[DFT (r2SCAN)] extra Y atom in amorphous hydrogenated SiC (SiC:H) containing 42% H, q = +3, EF = Eg/2 above the VBM, average of the lowest-energy sites of all cells (remark: not checked against measurements; the glass is a bond-switching model; the glass settled further in some cells): solution energy referenced to bulk Y = 4.07 eV, incorporation energy relative to an isolated Y atom = -0.05 eV
[DFT (r2SCAN)] Mg on Ga's site with added H near the interface of SiO2 on the polar faces of GaN, 3.5 Å into the GaN from its (0001) gallium-face interface with SiO2 (interface 1) (remark: one site in one model; shallow levels aren't counted): stable charge state for EF from EV to EC in GaN = 0.00 e
[DFT (r2SCAN)] Ni atom dissolved interstitially in amorphous Al2SiO5, for q = -1, averaged over cells with only the lowest-energy site of each counted (remark: this method missed its lab check; a learned potential made the glass): minimum interatomic distance to Ni = 2.12 Å
[DFT (r2SCAN)] amorphous Ga2O3, O atom (bonded to 3 Ga; 2.67 Å from the defect) at an O vacancy with one H 3.0 Å away (charge -1; as H on metal; the missing O was bonded to 3 Ga; the metals nearest to the vacant site are Ga at 1.5 Å, Ga at 1.8 Å, Ga at 2.3 Å, Ga at 3.2 Å and Ga at 3.5 Å) (remark: not checked against measurements; a learned potential made the glass; metals trap two of the electrons; without the cell's charged background, about 0.2 eV higher per unit of positive charge; with the core hole its sign may differ): initial-state O 1s core-level binding energy shift relative to the O average in the defect-free film = 0.03 eV, initial-state O 1s core-level binding energy shift relative to the same atom in the defect-free structure = 0.11 eV
[RPBE on rescaled r2SCAN geometries] one additional H atom incorporated in an amorphous Ta50C25N25 matrix, in one cell, at the highest saddle of the easiest endless path, with nearby atoms Ta 1.76, Ta 1.80, Ta 1.81, N 1.97 Å away, without zero-point energy (remark: not checked against measurements; the chain of hops may not join up in DFT; for H in metallic glasses such barriers are mostly above the measured ones; a learned potential made the glass): Ea,perm (per atom, vs. H2 gas) = 1.19 eV, Ea,diff = 1.33 eV
[rev-vdW-DF2] Br-precovered (8.8 atoms/nm²), Si-terminated C54-TiSi2(111) with adsorbed SiH3CH3, in-plane cell area 1.36 nm² (remark: the surface itself rearranges; an adsorbed state may be short-lived; the layer has a lower arrangement that the search missed; the search may have missed a lower arrangement of the layer; may include a further rebuilding of the surface; the layer is metastable): net charge of the adsorbed species by Bader analysis = -0.01 e, work function shift upon adsorption = 0.04 eV, highest unscaled harmonic adsorbate frequency ω_max = 3029 cm-1
[DFT (r2SCAN)] HfZrO4 (Pc), Sc on Hf's site next to a vacancy of O, polar orthorhombic phase, Hf and Zr in alternate (001) planes, charge +1, on the O site with 2 Hf at 2.04 to 2.13 Å and 1 Zr at 2.17 Å: q_Bader(O) for one atom 3.5 Å from the defect center = -1.33 e, q_Bader(O) for one atom 3.8 Å from the defect center = -1.35 e, q_Bader(O) for one atom 4.9 Å from the defect center = -1.33 e, O Bader charge averaged over 2 atoms located 5.0 Å from the center of the defect = -1.33 e, q_Bader(Zr) for one atom 5.5 Å from the defect center = 2.67 e
[r2SCAN ΔSCF] CuAu-type In0.5Ga0.5As, As vacancy next to substitutional Te on the As site, In and Ga in alternate (001) planes (the real alloy is mostly random), charge 0, atom: As with 2 Ga at 2.43 to 2.47 Å and 2 In at 2.62 Å, 4.0 Å from the defect (remark: such values missed their lab check; one k-point can split like atoms by about 0.3 eV): change in arsenic 3d binding energy from its perfect-crystal value = -0.29 eV, As 3d BE shift due to initial-state effects, relative to the perfect lattice = -0.27 eV, final-state contribution to the As 3d core-level shift relative to the perfect crystal = -0.02 eV
[hybrid DFT (HSE06)] C on Si's site near the interface of nitrided SiO2 on 4H-SiC(11-20), 0.9 Å into the 4H-SiC from interface 1, at a site bonded to 1 C + 2 N + 1 O (remark: one site in one model): total spin magnetization in charge state -2 = 0.00 Bohr magnetons, shortest interatomic distance from the C atom to a bonded neighbour, N, charge state -2 = 1.514 Å, net atomic charge on the C atom from IAO population analysis, charge state -2 = -0.07 e
[RPBE on rescaled r2SCAN geometries] NbAs (I41md), substrate-free layer, 2.95 nm thick, parallel to the (001) plane, non-symmetric slab, 20 layers of atoms, niobium-terminated upper face decorated with ordered fluorine adatoms (8.3 nm⁻²), at 300 K, current parallel to the less resistive <100> axis in the film plane (remark: not checked against measurements): ballistic-limit G/W (chemical potential shift Δμ = -0.2 eV) = 14.0 G₀/nm, ballistic-limit G/W (chemical potential shift Δμ = -0.1 eV) = 12.1 G₀/nm, ballistic-limit G/W (chemical potential shift Δμ = +0.1 eV) = 6.14 G₀/nm, ballistic-limit G/W (chemical potential shift Δμ = +0.2 eV) = 6.67 G₀/nm
[DFT (LDA)] perovskite CaTiO3 with 1 Zn for Ca in 8 formula units, stress-free, space group Pm, pseudocubic axes a ≤ b ≤ c (remark: the same calculation in r2SCAN+rVV10 missed its lab check; the perovskite cell's tilts and polarity may come from its cation order; the cell is polar, so this may be a frozen ferroelectric's response): wavenumber of the soft transverse optical phonon polarised along a = 126 cm-1, frequency of the soft mode polarized along b = 131 cm-1, soft-mode frequency (E ∥ c) = 238 cm-1, soft-mode dielectric strength normalised to the sum over all polar phonons (E ∥ a) = 0.30, soft-mode dielectric strength normalised to the sum over all polar phonons (E ∥ b) = 0.24, relative weight of the soft mode in the phonon part of the permittivity (E ∥ c) = 0.17
[hybrid DFT (HSE06)] Si-I, Si self-interstitial next to a substitutional As atom, net magnetization 0 μB (q = +1), 1 μB (q = 0) (remark: it has rearranged away from the named sites; such energies were too low in their lab check): vertical emission energy for radiative capture of an electron by the defect in charge state +1 = 0.44 eV, optical ionization energy (vertical) for electron detrapping from charge 0 = 1.05 eV, vertical emission energy for radiative hole capture at charge state 0 = 0.09 eV, vertical optical ionization energy, hole to the valence band, initial charge state +1 = 0.70 eV
[HSE06 (relaxed in HSE06)] an O vacancy holding one H in amorphous In-W-Zn oxide (In:W:Zn = 3:1:2), mean over sites, Fermi level at the conduction band minimum, against ½O2 and ½H2 (remark: a learned potential made the glass; not checked against measurements; single trapped electrons weren't searched, and may be lower in hybrids): formation energy of the defect in the +1 charge state = 3.39 eV
[B3LYP-D4/C-PCM] intermediate in the aqueous oxidation of the Ge-Ge bond of Ge(GeH3)2(OH)-GeH3 (a cluster model of germanium) by peracetic acid with HF, 3 further explicit waters, etchant at 1 mol/L, its parts already together, multistep oxidation; at this point: adduct: internuclear distance of the scissile Ge–Ge bond to the leaving group = 2.446 Å
[r2SCAN+rVV10] clean AlN(000-1)-2×2 with Al adatoms, reaction AlCl3(g) → AlCl2* + Cl* (dissociative adsorption; AlCl2 goes to the N rest atom and Cl to the Al adatom) at an adatom and the nearest rest atom (bare Al and bare N), 1.00 nm² cell: post-reaction bond distance R(Al-N) of the newly formed bond = 1.89 Å, post-reaction bond distance R(Cl-Al) of the newly formed bond = 2.10 Å
[r2SCAN on HSE06 geometries] hexagonal La2O3 (P-3m1), substitutional Co on the La site, charge +3, spin 5/2, about Cs symmetry, nucleus: O with 1 Co at 1.80 Å and 3 La at 2.59 to 2.75 Å, 1.8 Å from the atom with the most spin, mean of 2 alike (remark: a lower, rearranged state exists): eQV_zz/h at the ¹⁷O nucleus = 1.85 MHz, site spin magnetisation (Voronoi-cell integration) = 0.450 electrons
[harmonic transition-state theory on optB88-vdW//rev-vdW-DF2] SiH2I2* dissociation into SiHI2* and H* on Si-terminated Mo3Si(110) with 5.9 preadsorbed I atoms per nm², in-plane cell area 1.35 nm² (remark: the same calculation in rev-vdW-DF2 missed its lab check on clean surfaces' barriers; the layer rearranges into a higher form than its reference, and a lower one may exist): log10(kf/s⁻¹) at 200 °C = -0.2, log10(kf/s⁻¹) at 300 °C = 1.9, log10(kf/s⁻¹) at 400 °C = 3.4, log10 kb (s⁻¹ per site, unit coverages) at 300 °C = 10.7
[hybrid DFT (HSE06)] HfO2 (Pca21), substitutional La on the Hf site next to substitutional La on the Hf site, lowest formation energy configuration for each q (remark: the pair may not be bound; not checked against measurements): lowest principal value of the force dipole tensor at defect charge q = -2, Fermi level at the top of the valence band (positive when it dilates the crystal) = 32.9 eV, middle of the three eigenvalues of the elastic dipole P, charge state q = -2, Fermi level pinned at the VBM, P > 0 for expansion = 38.2 eV, P_max(q = -2, EF = E_VBM), largest eigenvalue of the elastic dipole tensor (positive = expansion) = 52.6 eV
[PBEsol on HSE06 geometries] cubic diamond (C), substitutional Sn atom next to a substitutional B atom, spin-1/2 defect with charge 0 in a roughly C_3v configuration: sum of B atomic spin populations = 0.32 electrons, sum of C atomic spin populations = 0.54 electrons, sum of Sn atomic spin populations = 0.15 electrons
[r2SCAN+rVV10] single Ta adatom at a densely packed step edge of V(110) (remark: this method missed its lab check on metal adatoms; the adatom is metastable, as it's lower once it enters or rearranges the surface): Ead at the lower side of the step edge (isolated-atom reference, negative = stable) = -7.485 eV
[r2SCAN+rVV10] rhombohedral Bi2Se3 (R-3m), substitutional Mg on the Bi site: Bader charge on Mg for defect charge state q = -1 = 1.67 e
[harmonic transition-state theory on RPBE//rev-vdW-DF2] reaction Ru(C2H5)Cp(CO)2* + O* → Ru(cyclo[CCHCHCHCH])(C2H5)(CO)2* + OH* on Ru(10-11): lg(kf/s⁻¹) at 200 °C, site-normalised, unit coverages = 3.1, lg(kf/s⁻¹) at 300 °C, site-normalised, unit coverages = 4.9, lg(kf/s⁻¹) at 400 °C, site-normalised, unit coverages = 6.2
[r2SCAN on HSE06 geometries] MgO (Fm-3m), Ag on Mg's site, charge +1, spin 1, about Oh symmetry, nucleus: O with 5 Mg at 2.11 to 2.13 Å and 1 Ag at 2.15 Å, 2.15 Å from the atom with the most spin, mean of 6 alike (remark: in a test radical the isotropic part was over 25% off the all-electron value): isotropic part of the ¹⁷O hyperfine tensor = -30.0 MHz, anisotropic ¹⁷O hyperfine coupling constant b (A∥ = a + 2b) = -16.3 MHz
[ωB97M-V//ωB97X-D3(BJ)] the gas-phase dissociation SbMe2(OiPr)⁻ → SbMe2⁻ + OiPr (remark: not checked against measurements; the ion is at best metastable): dissociation energy (T = 0 K) = 1.94 eV